Simulation summary

1. surface of dried amorphous SiO2, with exposed Si atoms under strain and 1.4 free OH per square nanometre, surface O atom (bonded to Si, and to Hf of the adsorbate; 0.8 Å below the adsorbate-free surface's top heavy atom) beside reacted HfCl4 (split into Cl3Hf (on O) and Cl (on Si)), coverage 0.69 per nm²: PBEsol ΔSCF on r2SCAN+rVV10 geometries (remark: its lab check passed, but had no case like this; one small patch, and a learned potential made the glass; the surface is metastable, as it has a lower form; other products may be lower) O 1s XPS peak position on a binding-energy scale zeroed at the adsorbate-free surface's vacuum level and calibrated with one measured line 537.55 eV, O 1s binding energy shift relative to the substrate peak -0.62 eV
2. a-InGaZnO4 model prepared by cooling at 3 K/ps, In atom (bonded to 5 O; to 6 O without the defect; 2.41 Å from the defect) at an O vacancy (charge 0; the missing O was bonded to 1 In and 2 Ga; nearest metals Ga at 1.5 Å, Ga at 1.7 Å, In at 2.4 Å, In at 3.2 Å and Ga at 3.6 Å): HSE06 on r2SCAN geometries (remark: such values missed their lab check, which had only other elements; a learned potential made the glass) ¹¹⁵In nuclear quadrupole coupling constant (C_Q) 385 MHz